First-principles data

crystal & symmetry & functional & result \\
\hline
BaAgPoF & P4/nmm & r2SCAN+rVV10 & field gradient Vzz (Ba) 6.45 ×10²¹ V/m²; field gradient's asymmetry (Ba) 0.00; quadrupole coupling size (Ba) 36.8 MHz; highest NQR line (Ba) 18.4 MHz; field gradient Vzz (Ag) -1.27 ×10²¹ V/m²; field gradient's asymmetry (Ag) 0.00 \\
Be3Mn4Si3O12Te & P-43n & r2SCAN+U & field gradient Vzz (Be) 0.00 ×10²¹ V/m²; field gradient Vzz (Mn) 1.26 ×10²¹ V/m²; field gradient's asymmetry (Mn) 0.01; quadrupole coupling size (Mn) 10.1 MHz; highest NQR line (Mn) 3.02 MHz; field gradient Vzz (Si) 0.56 ×10²¹ V/m² \\
strontium gold telluride (SrAu4Te) & F-43m & DFT (r2SCAN) & field gradient Vzz (Sr) 0.00 ×10²¹ V/m²; field gradient Vzz (Te) 0.00 ×10²¹ V/m² \\
Sc4MgHf2 intermetallic & R-3m & DFT (r2SCAN) & field gradient Vzz (Mg) -1.37 ×10²¹ V/m²; field gradient's asymmetry (Mg) 0.00; quadrupole coupling size (Mg) 6.57 MHz; highest NQR line (Mg) 1.97 MHz; field gradient Vzz (Hf) 16.6 ×10²¹ V/m²; field gradient's asymmetry (Hf) 0.00 \\
Ta2Rh3Ir3 intermetallic & Pmmm & DFT (r2SCAN) & field gradient Vzz (Ta) 2.42 ×10²¹ V/m²; field gradient's asymmetry (Ta) 1; quadrupole coupling size (Ta) 185 MHz; highest NQR line (Ta) 35.5 MHz \\
La3Au4Zn4 intermetallic & Immm & DFT (r2SCAN) & field gradient Vzz (Zn) -3.16 ×10²¹ V/m²; field gradient's asymmetry (Zn) 0.86; quadrupole coupling size (Zn) 9.33 MHz; highest NQR line (Zn) 2.53 MHz \\
LaPdGeSi & Cmcm & DFT (r2SCAN) & field gradient Vzz (La) 2.81 ×10²¹ V/m²; field gradient's asymmetry (La) 0.87; quadrupole coupling size (La) 14.0 MHz; highest NQR line (La) 2.76 MHz; field gradient Vzz (Pd) 1.16 ×10²¹ V/m²; field gradient's asymmetry (Pd) 0.30 \\
rubidium lithium copper chloride (Rb2LiCuCl4) & Fddd & r2SCAN+rVV10 & field gradient Vzz (Cl) 5.43 ×10²¹ V/m²; field gradient's asymmetry (Cl) 0.61; quadrupole coupling size (Cl) 10.7 MHz; highest NQR line (Cl) 5.68 MHz \\
zeolite Li-ABW (LiAlSiO4·H2O) & - & DFT (r2SCAN) & field gradient Vzz (Li) 0.038 ×10²¹ V/m²; field gradient's asymmetry (Li) 0.24; quadrupole coupling size (Li) 0.037 MHz; highest NQR line (Li) 0.019 MHz; field gradient Vzz (Al) -0.72 ×10²¹ V/m²; field gradient's asymmetry (Al) 0.38 \\
TlLuTe2 & R-3m & r2SCAN+rVV10 & field gradient Vzz (Tl) -3.83 ×10²¹ V/m²; field gradient's asymmetry (Tl) 0.00; field gradient Vzz (Lu) -1.23 ×10²¹ V/m²; field gradient's asymmetry (Lu) 0.00; quadrupole coupling size (Lu) 103 MHz; highest NQR line (Lu) 22.2 MHz \\
calcium yttrium rhodium oxide (Ca2YRhO6) & P21/c & DFT (r2SCAN) & field gradient Vzz (Rh) 3.14 ×10²¹ V/m²; field gradient's asymmetry (Rh) 0.22 \\
rubidium strontium niobium oxide (RbSr2NbO5) & Immm & DFT (r2SCAN) & field gradient Vzz (Rb) 9.14 ×10²¹ V/m²; field gradient's asymmetry (Rb) 0.16; quadrupole coupling size (Rb) 29.5 MHz; highest NQR line (Rb) 14.8 MHz; field gradient Vzz (Sr) 5.70 ×10²¹ V/m²; field gradient's asymmetry (Sr) 0.36 \\
thallium indium aluminum chloride (TlInAl2Cl8) & R-3 & r2SCAN+rVV10 & field gradient Vzz (Al) -0.33 ×10²¹ V/m²; field gradient's asymmetry (Al) 0.00; quadrupole coupling size (Al) 1.17 MHz; highest NQR line (Al) 0.351 MHz \\
lanthanum zirconium arsenide (La3ZrAs4) & Cmmm & r2SCAN+rVV10 & field gradient Vzz (Zr) -2.01 ×10²¹ V/m²; field gradient's asymmetry (Zr) 0.51; quadrupole coupling size (Zr) 8.56 MHz; highest NQR line (Zr) 2.45 MHz \\
sodium manganese neptunium telluride (Na2MnNpTe4) & P2/m & r2SCAN+rVV10 & field gradient Vzz (Mn) 2.19 ×10²¹ V/m²; field gradient's asymmetry (Mn) 0.40; quadrupole coupling size (Mn) 17.5 MHz; highest NQR line (Mn) 5.10 MHz \\
thallium silver gold bromide (TlAg2AuBr8) & P-1 & r2SCAN+rVV10 & field gradient Vzz (Tl) 33.9 ×10²¹ V/m²; field gradient's asymmetry (Tl) 0.31; field gradient Vzz (Ag) 6.86 ×10²¹ V/m²; field gradient's asymmetry (Ag) 0.53 \\
calcium yttrium silver telluride (CaYAgTe3) & Cmcm & r2SCAN+rVV10 & field gradient Vzz (Y) 2.59 ×10²¹ V/m²; field gradient's asymmetry (Y) 0.50 \\
Sc8P3Te3Se & R-3m & DFT (r2SCAN) & field gradient Vzz (P) 0.33 ×10²¹ V/m²; field gradient's asymmetry (P) 0.99; field gradient Vzz (Te) -5.24 ×10²¹ V/m²; field gradient's asymmetry (Te) 0.23; field gradient Vzz (Se) -1.56 ×10²¹ V/m²; field gradient's asymmetry (Se) 0.00 \\
ScRh2Ge & I4/mmm & DFT (r2SCAN) & field gradient Vzz (Sc) -0.84 ×10²¹ V/m²; field gradient's asymmetry (Sc) 0.00; quadrupole coupling size (Sc) 4.47 MHz; highest NQR line (Sc) 0.959 MHz; field gradient Vzz (Rh) 2.58 ×10²¹ V/m²; field gradient's asymmetry (Rh) 0.00 \\
C16H12Cl2OS & P21 & r2SCAN+rVV10 & field gradient Vzz (O) -16.9 ×10²¹ V/m²; field gradient's asymmetry (O) 0.07; quadrupole coupling size (O) 10.4 MHz; highest NQR line (O) 3.13 MHz; field gradient Vzz (S) -21.2 ×10²¹ V/m²; field gradient's asymmetry (S) 0.86 \\
SrGe2Br6 & P21/c & r2SCAN+rVV10 & field gradient Vzz (Sr) -2.08 ×10²¹ V/m²; field gradient's asymmetry (Sr) 0.48; quadrupole coupling size (Sr) 15.4 MHz; highest NQR line (Sr) 2.51 MHz; field gradient Vzz (Ge) -3.32 ×10²¹ V/m²; field gradient's asymmetry (Ge) 0.12 \\
LaCu2AlSn intermetallic & P4/nmm & DFT (r2SCAN) & field gradient Vzz (La) 5.28 ×10²¹ V/m²; field gradient's asymmetry (La) 0.00; quadrupole coupling size (La) 26.3 MHz; highest NQR line (La) 5.63 MHz; field gradient Vzz (Al) -1.22 ×10²¹ V/m²; field gradient's asymmetry (Al) 0.00 \\
uranium platinum antimonide (U3Pt3Sb4) & I-43d & DFT (r2SCAN) & field gradient Vzz (Sb) -17.7 ×10²¹ V/m²; field gradient's asymmetry (Sb) 0.01; quadrupole coupling size (Sb) 232 MHz; highest NQR line (Sb) 69.7 MHz \\
Ca13Pd2 intermetallic & P-1 & DFT (r2SCAN) & field gradient Vzz (Pd) 0.49 ×10²¹ V/m²; field gradient's asymmetry (Pd) 0.60; quadrupole coupling size (Pd) 7.85 MHz; highest NQR line (Pd) 2.22 MHz \\
Sr3Ce2ZrP6 & C2/m & r2SCAN+rVV10 & field gradient Vzz (Zr) 0.62 ×10²¹ V/m²; field gradient's asymmetry (Zr) 0.11; quadrupole coupling size (Zr) 2.63 MHz; highest NQR line (Zr) 0.787 MHz \\
Sr5InS6 & C2/m & r2SCAN+rVV10 & field gradient Vzz (In) -0.136 ×10²¹ V/m²; field gradient's asymmetry (In) 0.41; quadrupole coupling size (In) 2.53 MHz; highest NQR line (In) 0.416 MHz \\
SrMg3Al2 intermetallic & C2/m & DFT (r2SCAN) & field gradient Vzz (Sr) 1.33 ×10²¹ V/m²; field gradient's asymmetry (Sr) 0.66; quadrupole coupling size (Sr) 9.80 MHz; highest NQR line (Sr) 1.57 MHz \\
chromium cobalt zinc nitride (CrCo2ZnN) & P4/mmm & DFT (r2SCAN) & field gradient Vzz (Cr) -6.48 ×10²¹ V/m²; field gradient's asymmetry (Cr) 0.00; quadrupole coupling size (Cr) 23.5 MHz; highest NQR line (Cr) 11.7 MHz; field gradient Vzz (Co) -3.67 ×10²¹ V/m²; field gradient's asymmetry (Co) 0.05 \\
Ca3SnSi2O9 & P21/c & DFT (r2SCAN) & field gradient Vzz (Sn) 9.22 ×10²¹ V/m²; field gradient's asymmetry (Sn) 0.88 \\
Ba4MgAu intermetallic & P-1 & DFT (r2SCAN) & field gradient Vzz (Mg) -0.39 ×10²¹ V/m²; field gradient's asymmetry (Mg) 0.99; quadrupole coupling size (Mg) 1.90 MHz; highest NQR line (Mg) 0.502 MHz \\
holmium copper arsenide (HoCuAs2) & P4/nmm & DFT (r2SCAN) & field gradient Vzz (Cu) 0.98 ×10²¹ V/m²; field gradient's asymmetry (Cu) 0.00; quadrupole coupling size (Cu) 5.21 MHz; highest NQR line (Cu) 2.60 MHz \\
Y8PtZn2 intermetallic & C2/m & DFT (r2SCAN) & field gradient Vzz (Zn) -4.32 ×10²¹ V/m²; field gradient's asymmetry (Zn) 0.35; quadrupole coupling size (Zn) 12.7 MHz; highest NQR line (Zn) 3.74 MHz \\